| crystal | space group | method | formation energy [eV per atom] |
|---|---|---|---|
| BaCoSi | P4/nmm | DFT-r2SCAN | -0.42 |
| orthorhombic Y$_{2}$Cu$_{2}$O$_{2}$SeS | Imma | DFT-PBEsol | -2.06 |